With GGA-PBE, we obtain for ScBN2 in R3m, No. 160 (on the lattice of AlBN2) a static dielectric constant of 16.5.
Calculations on Ge5As3 in P4/mmm, No. 123 (P4/mmm order with 58% unlike pairs) with PET-OMAD-S (machine-learned potential) yield a V/N of 19.1 Å³/atom.
With GGA-PBEsol, we obtain for copper indium aluminum oxide (Cu3InAlO6) in R3m, No. 160 a calculated density of 5.767 g/cc, an average distance from each atom to its closest neighbor of 1.936 angstrom, a lattice constant a of 3.239 angstrom, a lattice constant c of 40.73 angstrom and an average Cu-site bond length (4 nearest neighbors) of 1.957 angstrom.
With GGA-PBE, we obtain for hafnium molybdenum nitride (HfMo2N3) in P-6m2, No. 187 a density of states N(E) averaged over approximately E_F ± 0.4 eV of 0.415 states/eV per atom.